Simulation summary

TiPbF6 [Fm-3m, cubic], using the CaTiF6 cell parameters by HSEsol -> computed bandgap 4.33 eV
lithium hafnium chloride (Li2HfCl6) [R-3, rhombohedral], uniaxial strain ∥ [11-20]: -2% by HSE06+D3 -> computed minimum direct band gap 5.710 eV, E_strained − E_unstrained 1.373 meV/atom, uniaxial normal stress (compression negative) -0.893 GPa